{"compound": "the aqueous conversion of [Ta(H2NSO3)(OH)4(H2O)] (distorted octahedral, singlet, ligand bound by 1 sulfuryl O) to [Ta(H2NSO3)(OH)4] (octahedral, singlet, ligand bound by 1 amide N and 1 sulfuryl O)", "system": "balanced by liquid water; ligand, in any protonation state: sulfamate", "method": "r2SCAN-D4/SMD//B3LYP-D4 with no outer waters", "remark": "not checked against measurements", "standard Gibbs energy change at 25 °C [kJ/mol]": 18.3}